DFT results

## LiCu2AgCl4 in I-4
SOGGA results
E_f: -0.72 eV per atom

## rhombohedral MgSnGe2O6 in No. 146
rVV10 results
E_f: -1.83 eV per atom

## tetragonal intermetallic Zr4FeCu3 in No. 123
PET-OMat-S (machine-learned potential) results
E_f: -0.14 eV per atom

## trigonal cesium strontium manganese bromide Cs2SrMnBr6 in No. 164
DFT (r2SCAN) results
E_f: -2.04 eV per atom

## orthorhombic In3P2As in No. 25
DFT (r2SCAN) results
E_f: -0.37 eV per atom

## ZrNb3N4 in P-6m2
SevenNet-0 (machine-learned potential) results
E_f: -1.18 eV per atom

## monoclinic ordered WS1.5Te0.5 in No. 12
r2SCAN+D3(BJ) results
E_f: -0.74 eV per atom

## trigonal tantalum niobium vanadium nitride Ta2Nb3V2N7 in No. 156
DFT (LDA) results
remark: doubtful: it includes the strain energy of another functional's geometry
E_f: -1.52 eV per atom